Simulation summary

formula	symmetry	case	functional	remark	result
m-HfO₂	-	Ni incorporated on the Hf sublattice (NiHf), charge +2, spin 1, about C1 symmetry, nucleus: O with 3 Hf at 2.02 to 2.18 Å, 2.76 Å from the atom with the most spin	r2SCAN on HSE06 geometries	a lower, rearranged state exists; in a test radical the isotropic part was over 25% off the all-electron value	isotropic ¹⁷O hyperfine constant A_iso -6.77 MHz; ¹⁷O anisotropic HFCC A_aniso (A∥ = A_iso + 2A_aniso) -5.72 MHz
theta-Al2O3	C2/m	vacancy of Al, charge -2, spin 1/2, on the Al site with 4 O at a mean 1.77 Å, about Cs symmetry, nucleus: O with 4 Al at 1.80 to 2.07 Å, 2.62 Å from the atom with the most spin, mean of 2 alike	HSE06	-	isotropic ¹⁷O hyperfine constant A_iso -7.03 MHz; ¹⁷O anisotropic HFCC A_aniso (A∥ = A_iso + 2A_aniso) -5.82 MHz; ¹⁷O CQ -0.95 MHz; η_EFG 0.65; net unpaired spin inside the atomic Voronoi polyhedron 0.030 electrons; site-projected net spin of s character (PAW sphere) 0.001 electrons
low quartz (SiO₂)	-	Au incorporated on the Si sublattice (AuSi), charge -2, spin 1/2, about C1 symmetry, nucleus: O with 1 Si at 1.57 Å and 1 Au at 1.97 Å, 1.97 Å from the atom with the most spin, the lower in isotropic coupling's size of 2 such	HSE06	-	isotropic ¹⁷O hyperfine constant A_iso -12.0 MHz; ¹⁷O anisotropic HFCC A_aniso (A∥ = A_iso + 2A_aniso) -9.86 MHz; ¹⁷O CQ -4.81 MHz; η_EFG 0.77; net unpaired spin inside the atomic Voronoi polyhedron 0.061 electrons; site-projected net spin of s character (PAW sphere) 0.002 electrons
ZnGaInO₄	P2/m, No. 10	complex of N incorporated on the O sublattice and a vacant Zn site (NO–VZn), Ga and Zn ordered in rows, charge -2, spin 1/2, on the O site with 2 Ga and 2 Zn at a mean 2.03 Å, about Cs symmetry, nucleus: O with 2 Ga at 1.81 to 1.97 Å and 1 Zn at 1.91 Å, 2.84 Å from the atom with the most spin, mean of 2 alike	HSE06	-	isotropic ¹⁷O hyperfine constant A_iso -10.0 MHz; ¹⁷O anisotropic HFCC A_aniso (A∥ = A_iso + 2A_aniso) -3.45 MHz; ¹⁷O CQ 4.32 MHz; η_EFG 0.70; net unpaired spin inside the atomic Voronoi polyhedron 0.019 electrons; site-projected net spin of s character (PAW sphere) 0.001 electrons
cubic In₂O₃	-	complex of F incorporated on the O sublattice and F at an interstitial site (F_O–Fᵢ), charge +1, spin 1/2, about C1 symmetry, nucleus: O with 4 In at 2.09 to 2.45 Å and 1 F at 2.39 Å, with the most spin	DD-PBE0 on HSE06 geometries	-	isotropic ¹⁷O hyperfine constant A_iso -27.9 MHz; ¹⁷O anisotropic HFCC A_aniso (A∥ = A_iso + 2A_aniso) -79.2 MHz; ¹⁷O CQ -8.69 MHz; net unpaired spin inside the atomic Voronoi polyhedron 0.493 electrons
B4 ZnO	-	complex of F incorporated on the O sublattice and N incorporated on the O sublattice (FO–NO), charge +1, spin 1/2, about Cs symmetry, nucleus: O with 4 Zn at 1.93 to 1.98 Å, 3.21 Å from the atom with the most spin, mean of 2 alike	HSE06	-	isotropic ¹⁷O hyperfine constant A_iso -1.45 MHz; ¹⁷O anisotropic HFCC A_aniso (A∥ = A_iso + 2A_aniso) -1.76 MHz; ¹⁷O CQ -0.56 MHz; η_EFG 0.31; net unpaired spin inside the atomic Voronoi polyhedron 0.008 electrons; p-projected spin magnetization within the atom's PAW sphere 0.007 electrons
HfZrO4	Pc	Si on Hf's site, polar orthorhombic phase, Hf and Zr in alternate (001) planes, charge -1, spin 1/2, about C1 symmetry, nucleus: O with 2 Zr at 2.06 to 2.14 Å and 1 Hf at 2.09 Å, 2.8 Å from the atom with the most spin	HSE06	-	isotropic ¹⁷O hyperfine constant A_iso -24.9 MHz; ¹⁷O anisotropic HFCC A_aniso (A∥ = A_iso + 2A_aniso) -3.52 MHz; ¹⁷O CQ 1.45 MHz; η_EFG 0.88; net unpaired spin inside the atomic Voronoi polyhedron 0.041 electrons; site-projected net spin of s character (PAW sphere) 0.003 electrons